Calculated properties

- orthorhombic CoFe<sub>2</sub>NV in Pmmm: MACE-MPA-0 (machine-learned potential) energy of mixing from VFe3N and VCo3N in the P4/mmm structure 10.57 meV/atom